Computed values

Crystal; System; Method; Remark; Intrinsic activation energy of the surface step, from the adsorbed reactant [eV]
reaction Rh(acac)(cod)* → Rh(acac)* + cod* on Rh(111) precovered with 5.7 CO per nm²; 1.57 nm² cell, acac: acetylacetonate, cod: 1,5-cyclooctadiene; RPBE//rev-vdW-DF2; "only an estimate, as no saddle converged; the reactant is unbound in this method, so this means little"; 2.62